Computed values

Crystal  Symmetry  System  Theory  Remark  Result
HZO  #7  W_Hf-H_i associate, an ordered alloy, in its lowest form at each charge  DFT-r2SCAN  the supercell may bias an open shell's anisotropy; not checked against measurements  slope of the formation energy with tensile biaxial strain in the (001) plane (charge 0) -3 meV/%; slope of the formation energy with tensile strain under uniaxial stress along [100] (charge 0) 12 meV/%
magnesia  -  Co_Mg, in its lowest form at each charge  DFT-HSE06  the supercell may bias an open shell's anisotropy; not checked against measurements  slope of the formation energy with tensile biaxial strain in the (001) plane (charge -1, Fermi level at the valence band top) -50 meV/%; slope of the formation energy with tensile strain under uniaxial stress along [110] (charge -1, Fermi level at the valence band top) -24 meV/%
monoclinic HfO2  P2_1/c, #14  Tc on the Hf site, lowest formation energy configuration for each q  DFT-HSE06  the supercell may bias an open shell's anisotropy; not checked against measurements  slope of the formation energy with tensile biaxial strain in the (001) plane (charge +1, Fermi level at the valence band top) 119 meV/%; slope of the formation energy with tensile strain under uniaxial stress along [100] (charge +1, Fermi level at the valence band top) 61 meV/%
bixbyite indium(III) oxide  -  Co_In, in its lowest form at each charge  DD-r2SCAN  the supercell may bias an open shell's anisotropy; not checked against measurements  slope of the formation energy with tensile biaxial strain in the (001) plane (charge 0, minimum over orientations) 81 meV/%; slope of the formation energy with tensile biaxial strain in the (001) plane (charge 0, maximum over orientations) 97 meV/%; slope of the formation energy with tensile strain under uniaxial stress along [110] (charge 0, minimum over orientations) 20 meV/%; slope of the formation energy with tensile strain under uniaxial stress along [110] (charge 0, maximum over orientations) 42 meV/%
α-Al2O3  R-3c  Zr on Al's site, in its lowest form at each charge  DD-r2SCAN  the supercell may bias an open shell's anisotropy; not checked against measurements  slope of the formation energy with tensile biaxial strain in the (001) plane (charge -1, Fermi level at the valence band top) -537 meV/%; slope of the formation energy with tensile strain under uniaxial stress along [100] (charge -1, Fermi level at the valence band top) -189 meV/%
cuprite (copper(I) oxide)  -  Cl_O-H_i associate, in its lowest form at each charge  DFT-r2SCAN  the supercell may bias an open shell's anisotropy; not checked against measurements  slope of the formation energy with tensile biaxial strain in the (001) plane (charge -1, Fermi level at the valence band top, minimum over orientations) 8 meV/%; slope of the formation energy with tensile biaxial strain in the (001) plane (charge -1, Fermi level at the valence band top, maximum over orientations) 11 meV/%; slope of the formation energy with tensile strain under uniaxial stress along [110] (charge -1, Fermi level at the valence band top, minimum over orientations) -49 meV/%; slope of the formation energy with tensile strain under uniaxial stress along [110] (charge -1, Fermi level at the valence band top, maximum over orientations) 54 meV/%
monoclinic zirconium dioxide  -  F_O-F_i associate, in its lowest form at each charge  DFT-HSE06  the supercell may bias an open shell's anisotropy; not checked against measurements  slope of the formation energy with tensile biaxial strain in the (001) plane (charge +1, Fermi level at the valence band top) 38 meV/%; slope of the formation energy with tensile strain under uniaxial stress along [100] (charge +1, Fermi level at the valence band top) 27 meV/%
α-quartz SiO2  P3221  C on Si's site next to interstitial Cu, in its lowest form at each charge  DFT-r2SCAN  the supercell may bias an open shell's anisotropy; not checked against measurements  slope of the formation energy with tensile biaxial strain in the (001) plane (charge +2, Fermi level at the valence band top) 26 meV/%; slope of the formation energy with tensile strain under uniaxial stress along [100] (charge +2, Fermi level at the valence band top, minimum over orientations) -15 meV/%; slope of the formation energy with tensile strain under uniaxial stress along [100] (charge +2, Fermi level at the valence band top, maximum over orientations) 39 meV/%
IGZO  #10  W_In, with its cations ordered, in its lowest form at each charge  DFT-r2SCAN  the supercell may bias an open shell's anisotropy; not checked against measurements  slope of the formation energy with tensile biaxial strain in the (001) plane (charge +2, Fermi level at the valence band top) 177 meV/%; slope of the formation energy with tensile strain under uniaxial stress along [100] (charge +2, Fermi level at the valence band top) 34 meV/%
beta-silicon nitride  #176  Rh_Si, in its lowest form at each charge  DFT-r2SCAN  the supercell may bias an open shell's anisotropy; not checked against measurements  slope of the formation energy with tensile biaxial strain in the (001) plane (charge 0) -160 meV/%; slope of the formation energy with tensile strain under uniaxial stress along [100] (charge 0, minimum over orientations) -160 meV/%; slope of the formation energy with tensile strain under uniaxial stress along [100] (charge 0, maximum over orientations) 11 meV/%
beta-gallium(III) oxide  -  C_O, in its lowest form at each charge  DFT-HSE06  the supercell may bias an open shell's anisotropy; not checked against measurements  slope of the formation energy with tensile biaxial strain in the (001) plane (charge -1, Fermi level at the valence band top) -154 meV/%; slope of the formation energy with tensile strain under uniaxial stress along [100] (charge -1, Fermi level at the valence band top) -27 meV/%
hafnon (hafnium orthosilicate)  -  Cu_Hf, in its lowest form at each charge  DFT-r2SCAN  the supercell may bias an open shell's anisotropy; not checked against measurements  slope of the formation energy with tensile biaxial strain in the (001) plane (charge -2, Fermi level at the valence band top) 90 meV/%; slope of the formation energy with tensile strain under uniaxial stress along [100] (charge -2, Fermi level at the valence band top, minimum over orientations) 28 meV/%; slope of the formation energy with tensile strain under uniaxial stress along [100] (charge -2, Fermi level at the valence band top, maximum over orientations) 58 meV/%
rhombohedral perovskite LAO  -  Mg_Al, in its lowest form at each charge  HSEsol  rough, as the host's stress is far from linear; the supercell may bias an open shell's anisotropy; not checked against measurements  slope of the formation energy with tensile biaxial strain in the (001) plane (charge 0) -199 meV/%; slope of the formation energy with tensile strain under uniaxial stress along [100] (charge 0, minimum over orientations) -43 meV/%; slope of the formation energy with tensile strain under uniaxial stress along [100] (charge 0, maximum over orientations) -32 meV/%
rutile GeO2  P42/mnm  Ni on Ge's site, in its lowest form at each charge  DFT-r2SCAN  the supercell may bias an open shell's anisotropy; not checked against measurements  slope of the formation energy with tensile biaxial strain in the (001) plane (charge -1, Fermi level at the valence band top) -87 meV/%; slope of the formation energy with tensile strain under uniaxial stress along [100] (charge -1, Fermi level at the valence band top) -23 meV/%
A-lanthana  -  Cr_La, in its lowest form at each charge  DFT-r2SCAN  the supercell may bias an open shell's anisotropy; not checked against measurements  slope of the formation energy with tensile biaxial strain in the (001) plane (charge +1, Fermi level at the valence band top) 220 meV/%; slope of the formation energy with tensile strain under uniaxial stress along [100] (charge +1, Fermi level at the valence band top) 42 meV/%
disilicon dinitride oxide  #36  Fe_Si, in its lowest form at each charge  DFT-r2SCAN  the supercell may bias an open shell's anisotropy; not checked against measurements  slope of the formation energy with tensile biaxial strain in the (001) plane (charge -1, Fermi level at the valence band top) -177 meV/%; slope of the formation energy with tensile strain under uniaxial stress along [100] (charge -1, Fermi level at the valence band top) -93 meV/%
cubic yttria  #206  Va_O-Va_O associate, in its lowest form at each charge  DD-r2SCAN  the supercell may bias an open shell's anisotropy; not checked against measurements  slope of the formation energy with tensile biaxial strain in the (001) plane (charge -1, Fermi level at the valence band top, minimum over orientations) -67 meV/%; slope of the formation energy with tensile biaxial strain in the (001) plane (charge -1, Fermi level at the valence band top, maximum over orientations) -28 meV/%; slope of the formation energy with tensile strain under uniaxial stress along [110] (charge -1, Fermi level at the valence band top, minimum over orientations) -27 meV/%; slope of the formation energy with tensile strain under uniaxial stress along [110] (charge -1, Fermi level at the valence band top, maximum over orientations) -1 meV/%
tetragonal rutile stannic oxide  -  Mn_Sn, in its lowest form at each charge  DFT-r2SCAN  the supercell may bias an open shell's anisotropy; not checked against measurements  slope of the formation energy with tensile biaxial strain in the (001) plane (charge +1, Fermi level at the valence band top) 107 meV/%; slope of the formation energy with tensile strain under uniaxial stress along [100] (charge +1, Fermi level at the valence band top) 22 meV/%